DFT results

Crystal  Case  Functional  Remark  Average length of the bonds undergoing the stretching vibration [Å]
α-cristobalite SiO₂(101) surface with 2.4 trimethylsiloxy and 2.4 OH groups per nm²  band of the symmetric Si-C stretch of CH3 bonded to Si (mixed with the motion of the slab's own bonds; 4 modes per cell), slab model with a cell area of 1.6 nm²  rev-vdW-DF2  one of several forms of this termination  1.871
H-terminated Si(100)-(2×1) (one H per dimer atom)  band of the symmetric Si-O stretch of O bonded to C and Si (mixed with the Si-C stretch of CH2 bonded to C and Si; one mode per cell) at the reacting site after the step Si-H* + Si(nPr)(OMe)3 → Si-Si(nPr)(OMe)2* + MeOH, slab model with a cell area of 1.2 nm²  rev-vdW-DF2  the product may have lower forms  1.660